Relaxed structures from a DFT study of interstitial Cu in Ga3AlP4 (P-43m)

They can include metastable forms and reference structures, such as a clean host or a free molecule. Learned potentials proposed many of the starting structures, and made any amorphous part.

A periodic cell (Al6CuGa18P24, charge +1), relaxed in r2SCAN:
49
Lattice="-5.4595 -5.4595 5.4595 -5.4595 5.4595 5.4595 -5.4595 0 -10.9189" pbc="T T T"
P -6.819 1.346 -6.834
Ga -8.188 -2.678 -5.462
Al -5.455 0 -5.454
Ga -8.184 2.679 -5.461
P -9.572 -4.081 -4.082
P -6.811 -1.363 -4.087
P -9.555 1.349 -4.09
Ga -10.886 2.763 -2.766
Ga -10.95 -2.696 -2.697
Ga -8.176 -0.001 -2.729
Ga -2.732 -0.004 -2.729
Ga -5.415 2.693 -2.693
P -6.811 -4.084 -1.361
P -9.535 -1.369 -1.369
P -4.092 -1.363 -1.367
P -12.262 1.376 -1.382
P -6.824 1.362 -1.36
P -9.555 4.086 -1.352
Ga -8.178 -2.73 0.005
Cu -13.643 -0.007 0.002
Al -10.871 0.001 0.001
Al -5.455 -0.005 -0.002
Al -0.041 0.002 -0.007
Ga -8.18 2.726 0.003
P -9.543 -4.098 1.356
P -12.26 -1.381 1.38
P -6.82 -1.363 1.361
P -1.377 -1.37 1.363
P -9.543 1.372 1.372
P -4.088 1.363 1.357
P -6.828 4.104 1.36
Ga -5.466 -2.728 2.723
Ga -8.181 -0.003 2.724
Ga -2.737 -0.003 2.723
Ga -10.908 2.731 2.731
Ga -5.497 2.693 2.691
Ga -13.643 0.003 2.781
P -6.831 -4.088 4.083
P -9.545 -1.353 4.096
P -4.103 -1.362 4.081
P -6.83 1.362 4.099
P -4.11 4.079 4.076
Al -5.458 0 5.449
Ga -8.195 2.73 5.45
Ga -8.192 -2.733 5.451
Al -10.917 -0.002 5.458
P -6.819 -1.372 6.807
P -9.563 1.377 6.815
Ga -8.191 0.003 8.132

A periodic cell (Al6CuGa18P24, charge -1), relaxed in r2SCAN:
49
Lattice="-5.4595 -5.4595 5.4595 -5.4595 5.4595 5.4595 -5.4595 0 -10.9189" pbc="T T T"
Ga -8.172 -0.006 -8.199
P -6.806 1.352 -6.842
Ga -8.184 -2.654 -5.464
Al -10.918 0.002 -5.455
Al -5.455 0.004 -5.465
Ga -8.185 2.694 -5.464
P -9.564 -4.051 -4.078
P -6.811 -1.335 -4.079
P -9.559 1.35 -4.088
P -4.069 1.341 -4.088
Ga -10.888 2.802 -2.772
Ga -10.94 -2.654 -2.697
Ga -5.449 -2.725 -2.727
Ga -8.202 -0.007 -2.72
Ga -2.698 -0.013 -2.731
Ga -5.432 2.65 -2.691
P -6.803 -4.08 -1.353
P -4.083 -1.372 -1.372
P -12.263 1.407 -1.395
P -9.544 4.114 -1.363
P -9.553 -1.352 -1.332
P -6.833 1.341 -1.342
Ga -8.184 -2.741 0.012
Al -16.364 0.006 -0.005
Cu -13.641 -0.006 -0.002
Al -10.925 0.008 0
Al -5.456 -0.013 -0.004
Ga -8.194 2.714 0
P -1.363 -1.35 1.332
P -4.084 1.338 1.341
P -12.259 -1.392 1.388
P -6.827 -1.369 1.363
P -9.566 1.37 1.372
P -6.813 4.058 1.35
Ga -5.47 -2.725 2.724
Ga -8.211 -0.009 2.727
Ga -5.481 2.65 2.687
Ga -13.635 0.012 2.756
P -6.813 -4.088 4.091
P -9.557 -1.399 4.099
P -4.107 -1.337 4.077
P -6.843 1.341 4.089
P -4.115 4.067 4.065
Ga -8.188 2.719 5.444
Ga -8.185 -2.744 5.458
Al -10.915 -0.011 5.457
P -6.831 -1.346 6.821
P -9.575 1.385 6.809
Ga -8.2 0.015 8.156

A periodic cell (Al6CuGa18P24, atomic moments summing to 0.4 μB), relaxed in r2SCAN:
49
Lattice="-5.4595 -5.4595 5.4595 -5.4595 5.4595 5.4595 -5.4595 0 -10.9189" pbc="T T T"
P -6.812 1.347 -6.838
Ga -8.186 -2.664 -5.463
Al -5.455 0 -5.46
Ga -8.185 2.685 -5.462
P -9.567 -4.066 -4.08
P -6.81 -1.349 -4.081
P -9.557 1.347 -4.088
P -4.078 1.35 -4.096
Ga -10.888 2.78 -2.767
Ga -10.944 -2.677 -2.698
Ga -8.188 -0.005 -2.723
Ga -2.715 -0.007 -2.731
Ga -5.427 2.672 -2.694
P -6.808 -4.079 -1.357
P -9.544 -1.362 -1.35
P -4.088 -1.365 -1.369
P -12.264 1.39 -1.387
P -6.83 1.351 -1.351
P -9.547 4.1 -1.358
Ga -8.181 -2.735 0.01
Cu -13.644 -0.003 0.001
Al -10.898 0.004 0
Al -5.455 -0.007 -0.003
Al -0.014 0.004 -0.004
Ga -8.186 2.721 0.003
P -1.37 -1.362 1.346
P -4.085 1.351 1.349
P -12.259 -1.387 1.383
P -6.823 -1.364 1.362
P -9.555 1.371 1.371
P -6.818 4.082 1.357
Ga -5.467 -2.726 2.724
Ga -8.196 -0.005 2.725
Ga -2.724 -0.005 2.719
Ga -10.907 2.733 2.732
Ga -5.486 2.672 2.692
Ga -13.638 0.007 2.768
P -6.82 -4.089 4.086
P -9.552 -1.376 4.096
P -4.105 -1.348 4.078
P -6.837 1.35 4.095
P -4.112 4.074 4.072
Ga -8.193 2.725 5.446
Ga -8.189 -2.74 5.452
Al -10.916 -0.005 5.457
Al -5.459 0 5.457
P -6.827 -1.36 6.813
P -9.57 1.381 6.813
Ga -8.195 0.008 8.143

A periodic cell (Al6CuGa18P24, charge +1), relaxed in r2SCAN:
49
Lattice="-5.4595 -5.4595 5.4595 -5.4595 5.4595 5.4595 -5.4595 0 -10.9189" pbc="T T T"
P -6.827 1.339 -6.833
Ga -8.169 -2.748 -5.536
Al -5.419 0.006 -5.5
Ga -8.182 2.718 -5.48
P -9.555 -4.126 -4.128
P -6.789 -1.371 -4.12
P -4.084 1.34 -4.094
P -9.548 1.357 -4.12
P -12.27 4.079 -4.106
Ga -10.972 -2.747 -2.75
Cu -8.193 -2.742 -2.756
Ga -10.905 2.718 -2.752
Ga -8.172 0.048 -2.746
Ga -2.703 -0.017 -2.741
P -9.552 -1.372 -1.373
P -4.065 -1.372 -1.371
P -12.259 1.338 -1.396
P -6.798 1.357 -1.369
P -9.541 4.067 -1.374
Ga -8.171 -2.741 0.047
Al -10.919 0.003 0.003
Al -5.437 -0.014 -0.014
Ga -8.163 2.719 -0.009
P -12.259 -1.395 1.34
P -9.52 1.338 1.341
P -4.079 1.351 1.348
P -6.796 -1.368 1.358
P -6.807 4.079 1.355
Ga -10.9 -2.743 2.722
Ga -5.442 -2.749 2.714
Ga -13.626 -0.069 2.709
Ga -8.164 -0.014 2.724
Ga -2.723 -0.018 2.704
Ga -10.837 2.71 2.716
Ga -5.441 2.711 2.713
P -6.811 -4.099 4.077
P -9.533 -1.379 4.073
P -4.086 -1.373 4.074
P -12.251 1.341 4.095
P -6.803 1.353 4.079
Ga -8.18 -2.748 5.442
Al -5.447 -0.015 5.441
Ga -8.164 2.712 5.443
Al -5.472 5.417 5.413
Al -10.875 -0.039 5.469
P -6.823 -1.371 6.796
P -9.534 1.361 6.807
Ga -8.183 -0.013 8.168
P -9.535 -1.381 9.532

A periodic cell (Al6CuGa18P24, atomic moments summing to 0.3 μB), relaxed in r2SCAN with forces of up to 0.11 eV/Å left:
49
Lattice="-5.4595 -5.4595 5.4595 -5.4595 5.4595 5.4595 -5.4595 0 -10.9189" pbc="T T T"
P -6.815 1.364 -6.843
Ga -8.179 -2.72 -5.537
Al -5.432 0.035 -5.489
Ga -8.172 2.741 -5.492
P -9.544 -4.102 -4.138
P -6.803 -1.35 -4.126
P -9.549 1.395 -4.132
Ga -10.961 -2.717 -2.759
Ga -10.907 2.742 -2.757
Cu -8.194 -2.772 -2.689
Ga -2.698 0.014 -2.741
Ga -8.174 0.081 -2.749
P -9.549 -1.332 -1.38
P -4.069 -1.328 -1.372
P -12.261 1.371 -1.398
P -6.792 1.395 -1.374
P -9.552 4.086 -1.37
Ga -8.161 -2.717 0.032
Al -10.921 0.048 0.003
Al -5.43 0.027 -0.013
Ga -8.168 2.74 -0.012
P -12.251 -1.375 1.329
P -6.79 -1.328 1.348
P -1.352 -1.348 1.345
P -9.523 1.369 1.347
P -4.068 1.39 1.34
P -9.538 -4.09 1.353
P -6.81 4.111 1.35
Ga -10.89 -2.718 2.71
Ga -5.438 -2.706 2.704
Ga -13.63 -0.052 2.71
Ga -8.158 0.013 2.723
Ga -2.72 0.013 2.694
Ga -10.847 2.744 2.715
Ga -5.437 2.753 2.704
P -6.798 -4.076 4.069
P -9.528 -1.348 4.071
P -4.09 -1.33 4.065
P -12.239 1.353 4.09
P -6.805 1.391 4.07
Ga -8.165 -2.709 5.43
Al -5.45 0.025 5.426
Ga -8.17 2.754 5.437
Al -5.468 5.44 5.407
Al -10.865 -0.022 5.476
P -6.814 -1.329 6.784
P -9.531 1.386 6.803
Ga -8.18 0.012 8.158
P -9.531 -1.349 9.525

A periodic cell (Al6CuGa18P24, charge +1), relaxed in r2SCAN with forces of up to 0.22 eV/Å left:
49
Lattice="-5.4595 -5.4595 5.4595 -5.4595 5.4595 5.4595 -5.4595 0 -10.9189" pbc="T T T"
P -6.879 1.308 -6.873
Ga -8.214 -2.756 -5.497
Al -5.494 -0.068 -5.494
Ga -8.281 2.7 -5.488
P -9.578 -4.127 -4.136
P -6.848 -1.411 -4.119
P -9.602 1.333 -4.116
P -4.12 1.334 -4.131
Ga -10.947 -2.754 -2.812
Ga -8.175 0.013 -2.806
Ga -10.959 2.704 -2.756
Ga -2.729 -0.05 -2.741
Ga -5.474 2.706 -2.708
P -9.535 -1.365 -1.406
P -4.12 -1.391 -1.394
P -12.316 1.338 -1.397
P -6.849 1.332 -1.385
P -9.578 4.055 -1.399
Cu -10.989 -2.662 -0.144
Ga -8.146 -2.75 -0.024
Al -10.936 0.023 -0.023
Al -5.478 -0.03 -0.029
Ga -8.208 2.705 -0.027
P -9.564 1.347 1.345
P -4.127 1.349 1.328
P -6.844 4.064 1.329
P -12.321 -1.383 1.357
P -6.833 -1.38 1.351
Ga -5.48 -2.763 2.703
Ga -2.803 -0.067 2.653
Ga -13.708 0.006 2.732
Ga -8.208 -0.023 2.705
Ga -10.933 2.701 2.705
Ga -5.489 2.698 2.701
P -6.848 -4.117 4.065
P -9.566 -1.38 4.074
P -4.126 -1.397 4.073
P -12.291 1.331 4.062
P -6.848 1.338 4.066
P -4.127 4.073 4.054
Ga -8.213 -2.76 5.426
Al -10.936 -0.028 5.439
Al -5.493 -0.032 5.427
Ga -8.214 2.698 5.423
Al -5.492 5.428 5.425
P -6.865 -1.384 6.792
P -9.578 1.345 6.794
P -6.849 4.062 6.787
Ga -8.222 -0.02 8.156

A periodic cell (Al6CuGa18P24, charge +1), relaxed in r2SCAN with forces of up to 0.10 eV/Å left:
49
Lattice="-5.4595 -5.4595 5.4595 -5.4595 5.4595 5.4595 -5.4595 0 -10.9189" pbc="T T T"
P -6.782 -1.328 -9.554
Ga -8.152 0.026 -8.188
P -9.519 -1.341 -6.838
P -6.792 1.394 -6.833
Al -10.882 -5.433 -5.464
Ga -8.164 -2.709 -5.471
Al -5.438 0.025 -5.472
Ga -8.15 2.753 -5.467
Al -10.857 -0.001 -5.44
P -9.525 -4.064 -4.104
P -12.253 -1.34 -4.097
P -6.809 -1.331 -4.114
P -9.519 1.401 -4.103
Ga -10.887 -2.707 -2.738
Ga -5.496 -2.708 -2.742
Ga -13.606 0.025 -2.734
Ga -8.169 0.027 -2.743
Ga -2.71 0.094 -2.747
Ga -10.889 2.754 -2.741
P -6.813 -4.081 -1.364
P -14.968 -1.329 -1.362
P -9.521 -1.34 -1.38
P -4.076 -1.337 -1.369
P -12.252 1.399 -1.375
P -6.785 1.379 -1.388
P -9.534 4.13 -1.381
Ga -8.159 2.754 -0.07
Ga -8.168 -2.699 -0.013
Al -10.914 -0.001 -0.034
Al -5.445 0.041 0.01
P -9.542 -4.056 1.339
P -6.786 -1.355 1.349
P -9.54 1.378 1.342
P -4.047 1.38 1.349
P -6.785 4.13 1.349
P -12.259 -1.338 1.362
Ga -10.894 -2.698 2.715
Ga -5.426 -2.704 2.731
Ga -13.629 0.026 2.712
Ga -8.156 -0.034 2.724
Cu -8.135 2.72 2.728
Ga -5.361 2.755 2.724
P -6.785 -4.066 4.094
P -9.529 -1.354 4.098
P -6.77 1.377 4.103
Al -10.869 0.044 5.432
Ga -8.147 -2.703 5.457
Ga -8.155 2.754 5.514
P -9.53 1.379 6.833

A periodic cell (Al6CuGa18P24, atomic moments summing to 0.3 μB), relaxed in r2SCAN with forces of up to 0.18 eV/Å left:
49
Lattice="-5.4595 -5.4595 5.4595 -5.4595 5.4595 5.4595 -5.4595 0 -10.9189" pbc="T T T"
P -6.825 1.387 -6.835
Ga -8.192 -2.697 -5.53
Al -5.429 0.065 -5.49
Ga -8.182 2.76 -5.481
P -9.544 -4.066 -4.102
P -6.811 -1.331 -4.131
P -9.561 1.414 -4.121
Ga -10.967 -2.693 -2.747
Cu -8.137 -2.651 -2.691
Ga -2.703 0.029 -2.729
Ga -8.18 0.105 -2.745
Ga -10.919 2.76 -2.745
P -9.566 -1.315 -1.363
P -4.079 -1.313 -1.364
P -12.275 1.389 -1.387
P -6.801 1.412 -1.364
P -9.559 4.105 -1.362
Ga -8.176 -2.698 0.043
Al -5.436 0.044 -0.003
Al -10.934 0.069 0.012
Ga -8.175 2.76 -0.004
P -12.262 -1.355 1.339
P -9.53 1.385 1.35
P -9.545 -4.071 1.368
P -6.801 -1.31 1.357
P -1.358 -1.325 1.355
P -4.081 1.408 1.353
P -6.816 4.13 1.359
Ga -10.901 -2.696 2.72
Ga -5.452 -2.69 2.714
Ga -13.635 -0.025 2.721
Ga -8.167 0.03 2.732
Ga -2.73 0.031 2.706
Ga -10.851 2.761 2.715
Ga -5.448 2.774 2.719
P -6.806 -4.058 4.083
P -9.536 -1.331 4.082
P -4.106 -1.31 4.074
P -12.255 1.375 4.098
P -6.817 1.409 4.081
Al -5.467 -5.444 5.432
Ga -8.176 -2.691 5.444
Al -5.465 0.044 5.439
Ga -8.179 2.774 5.449
Al -10.873 0.003 5.482
P -6.825 -1.311 6.8
P -9.541 1.405 6.813
Ga -8.195 0.029 8.171
P -9.545 -1.326 9.542

A periodic cell (Al12CuGa36P48, charge +1), relaxed in r2SCAN:
97
Lattice="5.4595 10.9189 5.4595 5.4595 5.4595 -10.9189 -5.4595 10.9189 -5.4595" pbc="T T T"
P 1.346 17.763 -15.004
Ga 2.73 16.386 -13.581
P 4.095 12.275 -12.278
P 1.353 15.007 -12.277
P 4.108 17.753 -12.268
P 4.091 23.198 -12.277
Al 5.463 10.92 -10.908
Ga 2.737 13.651 -10.92
Al 0.002 16.386 -10.915
Al 5.463 16.373 -10.907
Ga 2.728 19.11 -10.912
P 4.083 9.561 -9.558
P 1.365 12.284 -9.567
P -1.369 15.018 -9.561
P 4.092 15.014 -9.552
P 1.364 17.746 -9.555
P 4.092 20.475 -9.552
P 6.811 23.194 -9.549
Ga 5.418 8.226 -8.151
Ga 2.729 10.93 -8.187
Ga 8.182 10.922 -8.187
Ga 5.459 13.649 -8.187
Ga 0.04 13.686 -8.225
Ga 2.737 16.388 -8.191
Ga 8.181 16.379 -8.189
Ga 5.458 19.109 -8.19
Ga 2.727 21.839 -8.19
Ga 5.454 24.566 -8.189
P 4.086 6.822 -6.818
P 1.372 9.549 -6.835
P 6.825 9.559 -6.819
P -1.346 12.301 -6.835
P 4.098 12.284 -6.822
P 1.375 15.02 -6.824
P 6.823 15.016 -6.826
P 4.1 17.747 -6.821
P 1.365 20.474 -6.828
P 6.824 20.475 -6.828
P 4.095 23.204 -6.826
Ga 2.729 8.193 -5.452
Cu -2.727 10.914 -5.456
Al 0.053 10.916 -5.456
Al 5.459 10.923 -5.453
Ga 2.737 13.649 -5.461
Ga 8.182 13.648 -5.461
Ga -2.727 13.717 -5.457
Al 0.002 16.379 -5.466
Al 5.457 16.375 -5.46
Al 10.869 16.378 -5.46
Ga 2.728 19.107 -5.467
Ga 8.181 19.108 -5.459
Al 5.46 21.838 -5.469
P 1.366 6.816 -4.1
P -1.346 9.543 -4.073
P 4.095 9.556 -4.095
P 1.371 12.293 -4.091
P 6.823 12.288 -4.095
P -1.354 15.027 -4.083
P 4.093 15.015 -4.096
P 9.545 15.009 -4.09
P 1.366 17.741 -4.102
P 6.819 17.745 -4.098
P 4.102 20.467 -4.105
Ga -0.04 19.071 -2.767
Ga 2.73 21.845 -2.796
Ga 2.739 5.463 -2.728
Ga 0.043 8.15 -2.687
Ga 5.46 8.189 -2.731
Ga 2.736 10.919 -2.73
Ga 0.004 13.647 -2.728
Ga 5.457 13.649 -2.73
Ga 2.727 16.372 -2.733
Ga 8.183 16.382 -2.731
Ga 5.461 19.106 -2.732
P 1.355 4.108 -1.376
P 4.098 6.827 -1.364
P 1.37 9.563 -1.36
P 4.095 12.286 -1.366
P 1.364 15.013 -1.368
P 6.824 15.016 -1.37
P 4.106 17.733 -1.373
P 1.348 20.463 -1.384
Ga 2.731 8.184 0
Al 5.456 10.914 -0.012
Ga 2.728 13.645 -0.002
Ga 8.19 13.65 -0.009
Al -0.003 16.366 -0.003
Al 5.461 16.365 0.003
Ga 2.733 19.044 0.002
P 6.809 12.295 1.349
P 1.364 6.829 1.365
P 4.088 9.563 1.36
P 1.363 12.287 1.363
P 4.092 15.011 1.365
Ga 5.456 13.649 2.729
Ga 2.731 16.373 2.73
P 4.088 12.292 4.089

A periodic cell (Al12CuGa36P48, charge -1), relaxed in r2SCAN:
97
Lattice="5.4595 10.9189 5.4595 5.4595 5.4595 -10.9189 -5.4595 10.9189 -5.4595" pbc="T T T"
P 1.347 17.787 -14.994
Ga 2.732 10.921 -13.644
Ga 0 13.665 -13.644
Ga 2.721 16.396 -13.596
P 4.084 12.287 -12.266
P 1.351 15.032 -12.262
P 4.096 17.774 -12.266
P 4.082 23.206 -12.272
Ga 2.739 8.201 -10.915
Al 0.018 10.926 -10.934
Al 5.443 10.919 -10.906
Ga 2.731 13.656 -10.923
Al -0.013 16.397 -10.908
Ga 2.726 19.135 -10.91
Al 5.457 21.846 -10.916
P 1.385 12.288 -9.586
P 6.815 12.295 -9.558
P -1.373 15.037 -9.57
P 4.091 15.029 -9.562
P 1.362 17.764 -9.56
P 6.819 23.207 -9.551
P 4.09 9.564 -9.543
P 4.101 20.49 -9.545
Ga 2.734 5.478 -8.179
Ga 0.002 8.202 -8.192
Ga 2.731 10.926 -8.192
Ga 8.179 10.936 -8.179
Ga 0.039 13.671 -8.246
Ga 5.457 13.661 -8.189
Ga 2.73 16.396 -8.195
Ga 5.469 19.11 -8.187
Ga 2.732 21.855 -8.187
Ga 5.43 8.217 -8.115
P 4.068 6.842 -6.787
P 1.358 9.577 -6.825
P 6.822 9.595 -6.8
P -1.353 12.319 -6.842
P 4.09 12.299 -6.825
P 1.372 15.033 -6.846
P 6.824 15.027 -6.824
P 4.098 17.751 -6.826
P 1.366 20.488 -6.826
P 6.831 20.478 -6.827
P 4.098 23.216 -6.82
Ga 2.729 2.75 -5.469
Al 0.007 5.47 -5.463
Ga 2.714 8.206 -5.451
Cu -2.733 10.931 -5.46
Al 0.005 10.932 -5.462
Al 5.461 10.948 -5.454
Ga -2.732 13.701 -5.462
Ga 2.727 13.666 -5.471
Ga 8.196 13.666 -5.457
Al 0.009 16.38 -5.484
Al 5.463 16.389 -5.46
Ga 2.735 19.114 -5.469
P 1.363 6.838 -4.103
P -1.356 9.554 -4.076
P 4.09 9.578 -4.1
P 1.361 12.304 -4.104
P 6.827 12.308 -4.094
P -1.362 15.047 -4.093
P 4.097 15.025 -4.103
P 9.559 15.041 -4.097
P 1.373 17.734 -4.133
P 6.826 17.756 -4.097
P 4.108 20.486 -4.121
Ga -0.008 19.06 -2.759
Ga 2.734 21.854 -2.778
Ga 0 2.736 -2.725
Ga 2.729 5.468 -2.736
Ga 0.015 8.155 -2.696
Ga 5.456 8.204 -2.733
Ga 2.724 10.933 -2.731
Ga -0.002 13.662 -2.732
Ga 5.46 13.659 -2.726
Ga 2.73 16.381 -2.742
P 1.348 4.121 -1.37
P 4.095 6.837 -1.37
P 1.364 9.572 -1.363
P 4.093 12.296 -1.362
P 1.362 15.033 -1.366
P 6.821 15.034 -1.37
P 4.096 17.742 -1.376
P 1.354 20.469 -1.391
Al 0.009 0.017 -0.002
Ga 2.727 8.192 -0.002
Al 0 10.93 0
Al 5.458 10.924 -0.001
Ga 2.731 13.662 -0.001
Ga 2.731 19.07 -0.005
P 6.815 12.31 1.344
P 4.094 9.56 1.361
P 1.372 12.291 1.359
P 4.101 15.03 1.359
Ga 2.739 10.924 2.733
P 4.098 12.295 4.1

A periodic cell (Al12CuGa36P48, atomic moments summing to 0.4 μB), relaxed in r2SCAN:
97
Lattice="5.4595 10.9189 5.4595 5.4595 5.4595 -10.9189 -5.4595 10.9189 -5.4595" pbc="T T T"
P 1.346 17.774 -14.999
Ga 2.732 10.916 -13.643
Ga 0 13.654 -13.645
Ga 2.726 16.39 -13.59
P 4.092 12.278 -12.272
P 1.355 15.018 -12.269
P 4.102 17.763 -12.267
P 4.085 23.197 -12.275
Ga 2.733 8.195 -10.915
Al 0.009 10.921 -10.931
Al 5.452 10.916 -10.905
Ga 2.735 13.648 -10.921
Al -0.005 16.389 -10.912
Al 5.461 16.38 -10.913
Ga 2.726 19.122 -10.911
Al 5.456 21.834 -10.917
P 1.375 12.283 -9.577
P 6.817 12.289 -9.554
P -1.369 15.027 -9.567
P 4.091 15.019 -9.558
P 1.363 17.752 -9.558
P 4.085 9.562 -9.546
P 4.097 20.479 -9.548
P 6.817 23.198 -9.549
Ga 2.731 5.467 -8.184
Ga 0.002 8.193 -8.193
Ga 2.727 10.927 -8.188
Ga 8.179 10.924 -8.183
Ga 0.041 13.677 -8.238
Ga 5.457 13.655 -8.187
Ga 2.734 16.39 -8.194
Ga 5.465 19.107 -8.188
Ga 2.73 21.844 -8.188
Ga 5.422 8.219 -8.131
P 4.077 6.83 -6.801
P 1.364 9.559 -6.828
P 6.82 9.575 -6.808
P -1.347 12.308 -6.838
P 4.094 12.29 -6.824
P 1.374 15.025 -6.837
P 6.825 15.021 -6.824
P 4.1 17.747 -6.824
P 9.552 17.749 -6.824
P 1.365 20.478 -6.826
P 6.827 20.474 -6.826
P 4.096 23.209 -6.824
Ga 2.731 2.741 -5.467
Al 0.005 5.457 -5.46
Cu -2.73 10.921 -5.456
Al 0.027 10.922 -5.457
Al 5.459 10.934 -5.452
Ga -2.73 13.703 -5.461
Ga 2.731 13.656 -5.466
Ga 8.19 13.655 -5.459
Al 0.007 16.376 -5.476
Al 5.461 16.382 -5.459
Al 10.902 16.384 -5.461
Ga 2.732 19.108 -5.467
Ga 2.722 8.194 -5.45
P 1.366 6.823 -4.1
P -1.35 9.545 -4.073
P 4.092 9.565 -4.097
P 1.366 12.296 -4.096
P 6.826 12.296 -4.093
P -1.359 15.035 -4.089
P 4.096 15.017 -4.1
P 9.554 15.022 -4.093
P 1.368 17.736 -4.117
P 6.825 17.748 -4.096
P 4.103 20.476 -4.11
Ga -0.026 19.063 -2.762
Ga 2.731 21.851 -2.784
Ga -0.002 2.731 -2.726
Ga 2.736 5.462 -2.732
Ga 0.03 8.149 -2.693
Ga 5.459 8.195 -2.733
Ga 2.729 10.922 -2.73
Ga 0 13.654 -2.731
Ga 5.459 13.651 -2.729
Ga 2.728 16.375 -2.74
P 1.352 4.113 -1.373
P 4.099 6.83 -1.367
P 1.366 9.563 -1.36
P 4.093 12.288 -1.364
P 1.363 15.021 -1.368
P 6.822 15.021 -1.371
P 4.101 17.734 -1.376
P 1.352 20.462 -1.389
Ga 2.728 8.183 0
Al 5.456 10.918 -0.005
Ga 2.73 13.653 -0.001
Ga 2.734 19.055 0
P 6.811 12.303 1.346
P 4.091 9.557 1.359
P 1.369 12.287 1.361
P 4.097 15.02 1.363
Ga 2.732 10.918 2.729

A periodic cell (Al6CuGa18P24, charge +1), relaxed in r2SCAN with forces of up to 0.32 eV/Å left:
49
Lattice="-5.4595 -5.4595 5.4595 -5.4595 5.4595 5.4595 -5.4595 0 -10.9189" pbc="T T T"
P -6.81 -1.354 -9.542
Ga -8.174 0.002 -8.182
P -9.526 -1.347 -6.799
P -6.83 1.386 -6.823
Al -5.496 -0.009 -5.486
Ga -8.192 2.74 -5.452
Al -10.904 -5.452 -5.439
Ga -8.171 -2.725 -5.443
Al -10.895 0.011 -5.44
P -9.544 -4.079 -4.086
P -6.812 -1.359 -4.079
P -12.254 -1.343 -4.068
P -4.1 1.333 -4.107
P -9.54 1.378 -4.081
Ga -10.906 -2.73 -2.718
Ga -5.445 -2.716 -2.721
Ga -13.624 0.009 -2.709
Ga -8.185 0.002 -2.73
Ga -2.715 -0.045 -2.72
Ga -10.909 2.735 -2.72
Ga -5.539 2.739 -2.717
P -15.001 -1.344 -1.355
P -9.551 -1.348 -1.359
P -9.551 4.108 -1.358
P -4.086 -1.363 -1.342
P -12.269 1.379 -1.35
P -6.838 1.366 -1.347
Ga -8.172 -2.722 -0.06
Al -10.908 0.013 0.009
Al -5.43 0.042 -0.012
Ga -8.193 2.749 0.005
P -12.289 -1.344 1.363
P -6.781 -1.34 1.368
P -9.549 1.385 1.367
P -4.087 1.371 1.389
P -6.806 4.089 1.366
Cu -8.417 -2.57 2.615
Ga -5.384 -2.713 2.743
Ga -13.655 0.006 2.733
Ga -5.437 2.749 2.747
Ga -8.169 0.09 2.753
P -6.813 -4.067 4.093
P -12.27 1.365 4.083
P -6.79 1.39 4.121
P -9.565 -1.331 4.159
Ga -8.169 -2.712 5.534
Al -10.941 0.05 5.503
Ga -8.168 2.743 5.479
P -9.521 1.37 6.836

A periodic cell (Al6CuGa18P24, charge -1), relaxed in r2SCAN:
49
Lattice="-5.4595 -5.4595 5.4595 -5.4595 5.4595 5.4595 -5.4595 0 -10.9189" pbc="T T T"
P -6.83 1.347 -6.825
Ga -8.202 -2.734 -5.506
Al -5.438 0.029 -5.479
Ga -8.188 2.715 -5.471
P -9.571 -4.123 -4.109
P -6.813 -1.36 -4.102
P -9.575 1.383 -4.11
P -4.094 1.356 -4.092
Cu -8.179 -2.765 -2.721
Ga -10.969 -2.738 -2.74
Ga -2.716 -0.004 -2.719
Ga -8.186 0.077 -2.734
Ga -10.93 2.72 -2.726
Ga -5.45 2.721 -2.734
P -9.56 -1.356 -1.366
P -12.286 1.356 -1.366
P -4.091 -1.336 -1.346
P -6.807 1.385 -1.348
P -9.568 4.061 -1.349
Ga -8.178 -2.735 0.044
Al -10.936 0.034 0.015
Al -5.439 0.016 0.016
Ga -8.191 2.716 0.01
P -12.263 -1.398 1.34
P -1.372 -1.362 1.368
P -6.804 -1.338 1.368
P -9.546 1.346 1.366
P -4.081 1.378 1.362
P -6.831 4.098 1.371
Ga -5.456 -2.709 2.728
Ga -13.645 -0.068 2.725
Ga -8.174 -0.007 2.744
Ga -2.742 -0.006 2.715
Ga -10.865 2.719 2.738
Ga -5.457 2.75 2.724
P -6.814 -4.097 4.086
P -9.546 -1.364 4.093
P -4.116 -1.333 4.093
P -12.264 1.331 4.11
P -6.831 1.382 4.088
Ga -8.176 -2.713 5.45
Al -5.484 0.016 5.443
Al -5.494 5.416 5.421
Al -10.88 -0.045 5.498
Ga -8.195 2.75 5.463
P -6.833 -1.336 6.81
P -9.556 1.366 6.824
Ga -8.206 -0.003 8.179
P -9.551 -1.364 9.548

A periodic cell (Al6CuGa18P24, atomic moments summing to 0.3 μB), relaxed in r2SCAN with forces of up to 0.16 eV/Å left:
49
Lattice="-5.4595 -5.4595 5.4595 -5.4595 5.4595 5.4595 -5.4595 0 -10.9189" pbc="T T T"
P -9.566 -1.395 -6.804
P -6.845 1.339 -6.821
Al -5.488 -0.027 -5.459
Ga -8.185 2.721 -5.464
Ga -8.201 -2.772 -5.44
Al -10.884 0.084 -5.398
P -9.572 -4.129 -4.087
P -12.29 -1.391 -4.086
P -6.841 -1.395 -4.089
P -4.133 1.341 -4.106
P -9.524 1.396 -4.049
Ga -2.781 -0.033 -2.756
Ga -10.925 -2.772 -2.723
Ga -13.648 -0.028 -2.71
Ga -8.192 -0.023 -2.717
Ga -10.933 2.723 -2.707
Ga -5.502 2.689 -2.749
P -9.576 -1.385 -1.372
P -4.119 -1.386 -1.363
P -12.285 1.348 -1.354
P -6.844 1.344 -1.356
P -9.566 4.077 -1.351
Ga -8.233 -2.767 -0.019
Al -10.919 -0.011 0.009
Al -5.496 -0.041 -0.009
Ga -8.214 2.697 0.009
P -6.852 -1.411 1.338
P -12.294 -1.377 1.358
P -9.549 1.327 1.386
P -4.176 1.286 1.425
P -6.847 4.08 1.36
Ga -5.407 -2.824 2.56
Ga -13.662 -0.026 2.733
Ga -2.743 -0.033 2.741
Ga -10.929 2.695 2.721
Ga -5.499 2.742 2.746
Ga -8.173 -0.066 2.767
P -6.845 -4.163 4.084
P -9.608 -1.407 4.084
P -12.307 1.35 4.088
P -6.824 1.355 4.107
P -4.104 4.073 4.093
Cu -6.396 -1.906 4.529
Al -10.958 -0.037 5.435
Ga -8.188 2.734 5.44
Ga -8.373 -2.794 5.532
Al -5.474 5.42 5.466
P -9.507 1.272 6.757
P -6.846 4.07 6.835
